Calculated properties

1. Ru (P63/mmc), solute Cu on the (0001) surface, unreconstructed, with the B step (close-packed, with a triangular microfacet), on the vicinal (01-19) surface with terraces 10.5 Å wide on average, between A and B steps in turn, one Cu per 8.1 Å of step: r2SCAN+rVV10 on rescaled PBEsol geometries (remark: not checked against measurements) step binding energy (most stable step site vs. most stable terrace site, positive if the step is favored) 0.17 eV, step energy change Δβ per unit length (Cu moved from terrace to step) -21 meV/Å, log₁₀(θ_step/θ_terrace) for the most favorable step and terrace sites in the dilute Boltzmann limit at 25 °C 2.8, log₁₀(θ_step/θ_terrace) for the most favorable step and terrace sites in the dilute Boltzmann limit at 200 °C 1.8, log₁₀(θ_step/θ_terrace) for the most favorable step and terrace sites in the dilute Boltzmann limit at 400 °C 1.2
2. Cu (Fm-3m), solute W on the (111) surface, unreconstructed, with the A step (close-packed, with a square microfacet), on the vicinal (557) surface with terraces 12.4 Å wide, one W per 7.6 Å of step: RPBE on rescaled PBEsol geometries (remark: not checked against measurements) step binding energy (most stable step site vs. most stable terrace site, positive if the step is favored) 0.25 eV, step energy change Δβ per unit length (W moved from terrace to step) -32 meV/Å, log₁₀(θ_step/θ_terrace) for the most favorable step and terrace sites in the dilute Boltzmann limit at 25 °C 4.2, log₁₀(θ_step/θ_terrace) for the most favorable step and terrace sites in the dilute Boltzmann limit at 200 °C 2.7, log₁₀(θ_step/θ_terrace) for the most favorable step and terrace sites in the dilute Boltzmann limit at 400 °C 1.9